DFT results

Zr3WN6 (Cmc21) was studied in DFT-r2SCAN, where its ε$_{inf}$ equals 8.71, its frequency of the lowest-lying optic mode at the zone centre equals 88 1/cm and its maximum phonon frequency ω$_{max}$ at Γ (with NAC) equals 946 1/cm.

monoclinic Sr$_7$Cu$_{16}$FeO$_{24}$ (Cm) was studied in HSE06, on the structure from r²SCAN+U, where its ε$_{inf}$ equals 4.67.

tetragonal BaHfN$_2$ (P4/nmm) was studied in DFT-r2SCAN, where its ε$_{inf}$ equals 6.49, its frequency of the lowest-lying optic mode at the zone centre equals 71 1/cm and its maximum phonon frequency ω$_{max}$ at Γ (with NAC) equals 748 1/cm.

monoclinic Ba$_2$LaTaO$_6$ (C2/m) was studied in DFT-HSE06, where its ε$_{inf}$ equals 4.08, its frequency of the lowest-lying optic mode at the zone centre equals 60 1/cm and its maximum phonon frequency ω$_{max}$ at Γ (with NAC) equals 793 1/cm.

Within DFT-r2SCAN, orthorhombic Hg$_2$SiO$_4$ (Fddd) is found to have an ε$_{inf}$ of 4.09.

Within r²SCANh, tetragonal zircon BiVO$_4$ is found to have an ε$_{inf}$ of 5.08, a frequency of the lowest-lying optic mode at the zone centre of 63 1/cm and a maximum phonon frequency ω$_{max}$ at Γ (with NAC) of 949 1/cm.

Gd4Ga2O9 (P21/c) was studied in HSE06, on the structure from r²SCAN, where its ε$_{inf}$ equals 3.57.

Within DFT-r2SCAN, triclinic Hf$_3$ZrO$_8$ (P-1) is found to have an ε$_{inf}$ of 4.62, a frequency of the lowest-lying optic mode at the zone centre of 88 1/cm and a maximum phonon frequency ω$_{max}$ at Γ (with NAC) of 806 1/cm.

Within DFT-r2SCAN, Y2Si3O9 (P63/mcm) is found to have an ε$_{inf}$ of 2.86, a frequency of the lowest-lying optic mode at the zone centre of 50 1/cm and a maximum phonon frequency ω$_{max}$ at Γ (with NAC) of 1145 1/cm.

Within DFT-r2SCAN, CaAl2O4 (P21/m) is found to have an ε$_{inf}$ of 3.08, a frequency of the lowest-lying optic mode at the zone centre of 157 1/cm and a maximum phonon frequency ω$_{max}$ at Γ (with NAC) of 843 1/cm.

Within HSE06, on the structure from r²SCAN, perovskite YCrO$_3$ is found to have an ε$_{inf}$ of 4.59.

hexagonal Ge$_3$Sb$_2$O$_9$ (P6$_3$/m) was studied in DFT-r2SCAN, where its ε$_{inf}$ equals 3.55.